Computed values

* NiAg6Al in P4/mmm: MACE-MPA-0 (machine-learned potential) formation energy 0.06 eV/atom
* rhombohedral Ta3W5 in No. 155: MACE-MPA-0 (machine-learned potential) formation energy 0.03 eV/atom
* hexagonal SnAt2 in No. 186: rev-vdW-DF2 formation energy -0.60 eV/atom
* monoclinic Ge7Se6Te in No. 12: PET-OMat-S (machine-learned potential) formation energy -0.18 eV/atom
* trigonal Li3AgLu4S8 in No. 164: SCAN (remark: doubtful: it includes the strain energy of another functional's geometry) formation energy -1.92 eV/atom
* trigonal Y2AsSb in No. 164: PET-MAD-S 1.6 (machine-learned potential) formation energy -1.54 eV/atom
* cubic NaCaPbNbO6 in No. 216: DFT (PBEsol) formation energy -2.03 eV/atom
* monoclinic LuAgSSe in No. 12: DFT (PBEsol) formation energy -1.23 eV/atom